Simulation summary

Compound; Symmetry; Theory; Result
Zn2OS; I-42d; r²SCAN; "crystal density 4.88 g cm⁻³; ΔE vs. competing phases 65 meV per atom; cohesive energy E_c 3.43 eV atom⁻¹"
TeSe5; C2; HSE; "calculated minimum direct band gap 1.49 eV; calculated band gap in the presence of spin-orbit coupling 1.32 eV"